{"compound": "orthorhombic AlB3P2Sb2", "space_group": "Cmm2", "method": "DFT-LDA", "average DOS within approximately ±0.2 eV of the Fermi level [states/eV per atom]": 0.030, "G_VRH [GPa]": 76.52, "isotropic Young's modulus in the Voigt–Reuss–Hill (VRH) scheme [GPa]": 185.8, "ν_VRH": 0.214, "empirical-model Hv [GPa]": 11.55, "longitudinal sound velocity vl (polycrystalline) [km s⁻¹]": 6.752}
{"compound": "cubic NiAuIn", "space_group": "F-43m", "method": "MS2", "average DOS within approximately ±0.2 eV of the Fermi level [states/eV per atom]": 0.535, "mean Fermi speed [10⁵ m/s]": 7.700}
{"compound": "trigonal Nb2Os", "space_group": "P-3m1", "method": "DFT (PBEsol)", "average DOS within approximately ±0.2 eV of the Fermi level [states/eV per atom]": 0.443}
{"compound": "cubic zirconium nitride", "system": "ε_biax = -2.4% in the (111) plane", "method": "hybrid DFT (HSE06)", "average DOS within approximately ±0.2 eV of the Fermi level [states/eV per atom]": 0.267, "mean Fermi speed [10⁵ m/s]": 11.84, "mean in-plane normal stress in the tension-positive convention [GPa]": -12.24}
{"compound": "Mo2RhIr", "space_group": "Pmmm", "method": "vdW-DF-C09", "average DOS within approximately ±0.2 eV of the Fermi level [states/eV per atom]": 0.505, "mean Fermi speed [10⁵ m/s]": 6.022}
{"compound": "LuTi2Ga4", "space_group": "I4/mmm", "system": "+1.2% uniaxial strain along [001]", "method": "vdW-DF-cx", "average DOS within approximately ±0.2 eV of the Fermi level [states/eV per atom]": 0.824}
{"compound": "MoV4", "space_group": "I4/m", "system": "on the lattice of MoFe4", "method": "DFT (r2SCAN)", "average DOS within approximately ±0.2 eV of the Fermi level [states/eV per atom]": 1.187}
{"compound": "hexagonal HgScAu2Si2", "space_group": "P-6m2", "system": "+4.5% equibiaxial strain in (0001), other strain components zero", "method": "hybrid DFT (HSE06)", "average DOS within approximately ±0.2 eV of the Fermi level [states/eV per atom]": 0.264, "total energy per atom referenced to zero strain [meV/atom]": 47.24, "mean in-plane normal stress in the tension-positive convention [GPa]": 7.324}